Calculated properties

We ran r²SCAN+U on ScV2O6 (Cm) (temperature: 100) and found that its r2SCAN+U BTE 4ph share of heat-carrying phonon scattering at T = 100 K is 4.8 % and its mean free path at which the normalized cumulative κph reaches 0.5 at 100 K in r²SCAN+U BTE calculations is 60.9 nm.
We ran r²SCAN+rVV10 on HgGa4As4Se (Imm2, No. 44) and found that its enthalpy of formation is -0.4 eV/atom.